Computed values

r2SCAN+rVV10 predicts that the (110) face of KSiH3 [Pnma] has an E_surf of 0.26 J/m2. r²SCAN gives the (301) face of PtSnO4 [I4_1md] (remark: may be polar) an E_surf of 1.84 J/m2. r2SCAN+rVV10 gives the (30-31) surface of LiAcBi [P-6m2] an E_surf of 0.89 J/m2. r2SCAN+U gives the (110) surface of AlMoO3 [C2/c] an E_surf of 1.38 J/m2. r2SCAN+rVV10 predicts that the (01-12) face of Ba3Se2S [P-3m1] has an E_surf of 0.45 J/m2. r²SCAN predicts that the (311) surface of In2Ti2O7 [Fd-3m] (remark: perhaps lowered by a distortion) has an E_surf of 1.12 J/m2. r²SCAN gives the (103) face of tetragonal Fe2B an E_surf of 2.86 J/m2. r²SCAN predicts that the (102) face of LiSrBi [Pnma] has an E_surf of 0.62 J/m2. r2SCAN+rVV10 gives the (132) face of Sc3Ag4Zn2 [Cccm] an E_surf of 1.37 J/m2. r²SCAN gives the (116) face of CdSnP2 chalcopyrite an E_surf of 0.74 J/m2. r2SCAN+rVV10 predicts that the (105) face of K3In4Bi4 [Immm] (remark: perhaps lowered by a distortion) has an E_surf of 0.38 J/m2. r²SCAN predicts that the (105) face of AgZnInTe3 [I-42d] (remark: perhaps lowered by a distortion) has an E_surf of 0.31 J/m2. r²SCAN predicts that the (311) surface of PrAg2In [Fm-3m] has an E_surf of 1.04 J/m2. r²SCAN predicts that the (111) face of LaTaN3 [C2/m] has an E_surf of 1.11 J/m2. r2SCAN+rVV10 predicts that the (103) face of Y4Se7 [P-42m] has an E_surf of 0.81 J/m2. r²SCAN predicts that the (221) face of Zn2Al2S5 [C2] has an E_surf of 0.68 J/m2.